Computed values

- beta-Ga2O3, Va_{O}–Va_{O}, charge +1, spin 1/2, on the O site with 3 Ga at a mean 1.91 Å and the O site with 3 Ga at a mean 1.87 Å, about C1 symmetry, nucleus: Ga with 3 O at 1.87 to 1.91 Å and 1 Ga at 2.56 Å, 2.56 Å from the atom with the most spin: PBEsol on HSE06 geometries (remark: this charge is never the stable one) quadrupole coupling eQVzz/h of ⁶⁹Ga 27.2 MHz, net spin on the atom (in its Voronoi cell) 0.126 electrons
- wurtzite GaN (P63mc), Be on Ga's site, charge 0, spin 1/2, about C3v symmetry, nucleus: Ga with 4 N at 1.95 Å, 2.98 Å from the atom with the most spin: r²SCAN on HSE06 geometries quadrupole coupling eQVzz/h of ⁶⁹Ga 1.45 MHz, net spin on the atom (in its Voronoi cell) -0.004 electrons